Task: estimate the LAK + Boltzmann transport with a constant mean free path result for Re$_3$As$_7$ in Im-3m (structure optimized with r2SCAN) (remark: the same calculation in r2SCAN missed its lab check; the mean Hall coefficient's sign depends on the scattering that is assumed).
Answer: n$_H$(295 K) from the magnitude of the mean Hall coefficient 0.585 ×10²² cm⁻³ and Hall mobility per nm of mean free path at 295 K 2.53 cm²/(V s)

Task: estimate the optB88-vdW//rev-vdW-DF2 result for hfac* → CF$_2$C(O)CHC(CF$_3$)O* + F* on the Cu(111) surface (hfac: hexafluoroacetylacetonate) (remark: not checked against measurements).
Answer: reaction energy for separately adsorbed reactants and products 0.12 eV

Task: estimate the transition-state theory on optB88-vdW//r2SCAN+rVV10 result for MoCl5 adsorbed on a full inhibitor layer of bis(dimethylamino)dimethylsilane (bound by SiMe2(NMe2)2 + H* → SiC4H12N* + C2H7N; 2.1 per nm²), less one molecule per cell, on a-SiO$_2$ with an OH site density of 4.1 sites/nm² (10 Pa gas pressure, 1.45 nm² cell) (remark: not checked against measurements; a better pose may have been missed; one patch of a glass that a learned potential made; the reference layer relaxed to a lower form; the slab has a lower form; with estimated vibrations).
Answer: log10 θ$_{mol}$,eq (fractional, non-reactive) at 400 °C -7.4

Task: estimate the ωB97X-D3(BJ) result for gaseous SiHF2 (name: difluorosilyl radical).
Answer: harmonic frequency 1 of 6 (lowest to highest) 307 cm⁻¹, harmonic frequency 2 of 6 (lowest to highest) 756 cm⁻¹, harmonic frequency 3 of 6 (lowest to highest) 759 cm⁻¹, harmonic frequency 4 of 6 (lowest to highest) 860 cm⁻¹, harmonic frequency 5 of 6 (lowest to highest) 933 cm⁻¹ and harmonic frequency 6 of 6 (lowest to highest) 2175 cm⁻¹

Q: What does LAK on r2SCAN geometries give for an O atom (neighbours Zn at 1.94 Å (which has 3 O), Zn at 1.95 Å (4 O), In at 2.10 Å (6 O), Zn at 2.16 Å (4 O); 2.48 Å from the defect) at interstitial H (charge -1; as H on metal; nearest metals Zn at 1.7 Å, Zn at 1.8 Å, Zn at 2.5 Å, Zn at 2.6 Å and Zn at 3.0 Å) in a-In-Zn-O (cation ratio In:Zn = 1:3) (remark: such values missed their lab check; a learned potential made the glass; usually not the lowest form at this charge; includes a lasting rearrangement of the glass)?
A: The C_Q (e²qQ/h) of ¹⁷O is 2.64 MHz and the EFG asymmetry parameter η is 0.20.

Q: What does LAK on r2SCAN geometries give for Sn-doped SiGe (F-43m, 7.3×10²⁰ cm⁻³, 3.12% of Ge sites substituted) (ordered alloy, neutral dopants in a periodic supercell, undoped r2SCAN lattice parameters, without SOC) (remark: the same calculation in HSE06 missed its lab check)?
A: The calculated energy gap change due to doping, between the band edges of host character is -0.025 eV.

Task: estimate the HSE06 on r2SCAN+rVV10 geometries result for antipolar orthorhombic (Pbca) HfO2 (clamped to the polar phase's (011) plane at +3% biaxial strain, in its own lowest orientation) (remark: not checked against measurements).
Answer: HOMO offset relative to the polar Pca2_1 film, with levels aligned at the anions -0.04 eV and CBM relative to the polar Pca21 film's CBM, anion-aligned -0.29 eV

Task: estimate the r2SCAN+rVV10 result for one CH4 molecule in amorphous SiBCN with 8 at.% H (Si$_{28}$B$_{24}$N$_{54}$C$_8$H$_{10}$ model) (saddle-point configuration at the bottleneck of a single glass model, ring made of 7 Si, 2 B and 9 N, centered 1.58 Å from the nearest atom of the undeformed glass, closest gas–glass pair H–H at 1.57 Å) (remark: the glass is a bond-switching model; for the intact gas, which may also react with the glass).
Answer: molecular Bader charge -0.01 e, greatest distance between bonded atoms of the molecule 1.093 angstrom, max. atomic displ. (host atoms) 0.60 angstrom and glass deformation energy E$_{def}$ 0.28 eV